orthorhombic Co1 Ge1 Ni6 (Amm2), far pair | r2SCAN | closest separation of the Co atom pair: 4.770 angstrom
orthorhombic Ba3 Ge2 Si2 (Immm), neutral Si vacancy, 35-atom cell | r2SCAN | average displacement of first-nearest-neighbor atoms away from the defect site: 0.125 angstrom | maximum host-atom displacement: 0.246 angstrom
orthorhombic Mo3 Se8 W1 (Imm2) | r2SCAN+D3(BJ) | ΔE$_{f}$: -0.72 eV per atom
CsCl-type LaAg (Pm-3m), (110) surface, 8.0 Å film | MACE-MPA-0 (machine-learned potential) | E$_{surf}$: 0.72 J/m^2